Calculated properties

gaseous antimony triiodide (SbI3), Sb atom (bonded to 3 I), isolated molecule by r2SCAN ΔSCF on r2SCAN+rVV10 geometries (remark: its lab check passed, but lacked some of these elements) -> EB(Sb 3d5/2) − EB(Sb 3d5/2 of Sb bonded to 3 H in gas-phase SbH3) 1.05 eV, initial-state Sb 3d5/2 chemical shift referenced to Sb bonded to 3 H atoms in the free SbH3 molecule 2.16 eV, core-hole screening part of the Sb 3d5/2 CLS relative to Sb coordinated to 3 H in an isolated SbH3 molecule -1.11 eV
Si3Ge in the P-4m2 structure with 2.08% substitution of Si by In (7.5×10²⁰ cm⁻³), ordered alloy, periodic array of neutral dopants, site beside 2 Si and 2 Ge, at the undoped r2SCAN lattice, site symmetry mm2, no spin-orbit coupling by LAK on r2SCAN geometries (remark: the same calculation in HSE06 missed its lab check; another form is close in energy, and other methods may prefer it; the mass is rough, as the band is strongly mixed) -> optical effective mass of holes m*_opt 0.382 m0, unscreened Drude plasma energy 1.65 eV
non-crystalline In–Ga–Zn oxide with [In]:[Ga]:[Zn] = 3:1:2, Zn atom (bonded to 3 O at 1.86 to 2.18 Å), defect-free, quenched sample 3 by DFT-r2SCAN (remark: such values missed their lab check; a learned potential made the glass) -> C_Q(⁶⁷Zn) -44.7 MHz, EFG tensor asymmetry 0.66
gas-phase reaction CH3C(CH2)CCH → CH2CCCH + CH3 by r2SCAN-D4//PBE0-D3(BJ) -> reaction enthalpy ΔrH at T = 298 K 329.6 kJ mol⁻¹
surface-fluorinated monoclinic ZrO2(-111) (F coverage: 18.0 atoms/nm²), reaction ZrBr* + 3 F* → Zr vacancy + ZrF3Br(g) at a top Zr atom (originally bonded to already come out onto the surface, 6.4 Å from its site, and has 6 F), in a rebuilt form of the surface, 1.33 nm² cell by r2SCAN+rVV10 (remark: not checked against measurements; a state may be metastable; the surface has many rebuilt forms, and lower ones may exist; the surface is metastable, as it has a lower form) -> energy change on desorption of the etch product 2.50 eV
N2* on Ru(0001) at an EtCp precoverage of 1.9 nm⁻², 1.59 nm² cell by RPBE//rev-vdW-DF2 (remark: the same calculation in rev-vdW-DF2 missed its lab check on clean surfaces; the clean surface's cell may differ in width) -> ΔE_ads relative to the clean surface (positive = weaker adsorption) 0.14 eV
Zr(NMe2)4 adsorbed on bare Ni(111), coverage 1.20 per nm², intact by vdW-DF2 (remark: the same calculation in r2SCAN+rVV10 missed its lab check) -> binding energy to the surface (negative if bound) -1.39 eV
aqueous Sn(OH)2F-OSn(OH)3 + HF + H3O⁺ reaction (Sn–O cleavage, SnO2 cluster model), 3 further explicit waters, etchant at 1 mol/L, its parts already together, a path on which the metal first binds the new group by ωB97M-V/SMD//B3LYP-D4 (remark: this method missed its lab check; the change with temperature is unreliable; the metal has fewer neighbors than in many solids, so may react far more easily than its film; the metal may hold too few waters; ωB97M-V's barriers on metals are below measured ones; forms with a further bridge, which can be much lower, were left out) -> overall free-energy barrier ΔG‡ (80 °C, largest climb from the reactants or any earlier minimum) 66.2 kJ mol⁻¹, log₁₀(k_TST/s⁻¹) per bond (80 °C, [preassociated etchant] = 1 M) 3.1
the gas-phase oxidative addition Ir(CH2CHCH2)(CO)2 + H2 → IrH2(CH2CHCH2)(CO)2 by CCSD(T)//ωB97X-D3(BJ) (remark: the same calculation in ωB97M-V missed its lab check on transition metals' reaction enthalpies) -> enthalpy change of the reaction at 298 K -35.8 kJ mol⁻¹
bare Mo(110), reaction C6H9* + H2 → hexyne + H* at a full inhibitor layer of 3-hexyne (bound by hexyne → C6H9* + ½ H2; 3.3 per nm²), 1.54 nm² cell by optB88-vdW//r2SCAN+rVV10 (remark: r2SCAN+rVV10 missed its lab check on layers' densities and losses; a lower path may exist; the reference surface relaxed to a lower form; the saddle covers only part of the step; the saddle may be that of another motion; the top comes before the co-reactant splits) -> activation energy Ea referenced to the adsorbed state 0.50 eV, apparent barrier (transition state vs. separated reactants) 0.49 eV
fluorosilicate glass (SiOF) with 7% F (modelled as Si36F8O68), reaction Si-F + H2 → Si-H + HF of one molecule with one Si-F bond, at one 1.58 Å bond picked as typical, with the attacked Si bonded to F at 1.58, O at 1.61, O at 1.61 and O at 1.61 Å, and the leaving F to 1 Si by PBE0-D3(BJ) on r2SCAN+rVV10 geometries (remark: barely checked against measurements; the glass is a bond-switching model; probably about 0.2 eV too low, to judge by coupled cluster on molecules) -> ETS (vs. free gas + empty glass) 2.58 eV, Ea (from the molecule's lowest state next to the bond) 2.71 eV
homogeneous gas-phase protolytic reaction between InF3 and HCOOH producing In(HCOO)F2 and HF by ωB97X-D3(BJ) -> activation entropy ΔS‡ at 298 K and 1 bar for the singlet pathway from isolated reactants -156.6 J/(mol K), ZPE(TS) − ΣZPE(isolated reactants) for the singlet path 1.2 kJ mol⁻¹